PBEsol on r2SCAN+rVV10 geometries predicts that an unsupported 6-cation-layer HfO2 (-111) slab cleaved from the monoclinic P21/c phase (with 2 H2O taken up on each face, doped with 1 Ti for Hf per 44 Å² cell, dopants in the middle layers) (remark: not checked against measurements; sensitive to the arrangement of H) has an absolute difference in vacuum-level step between the doped and undoped films of 0.10 eV.